Calculated properties

| compound | functional | remark | result |
|---|---|---|---|
| the gas-phase addition RuO4 + SiH2Cl2 → RuO3(SiH2ClO)Cl | ωB97M-V//ωB97X-D3(BJ) | not checked against measurements | enthalpy barrier at 298 K with respect to the free reactants on the singlet potential energy surface 116.1 kJ mol⁻¹ |
| gas-phase dissociative electron attachment e⁻ + SiCl3(OPh) → SiCl2(OPh)⁻ + Cl | B2GP-PLYP-D3(BJ)//ωB97X-D3(BJ) | not checked against measurements | 0 K thermochemical limit for the reaction 2.02 eV |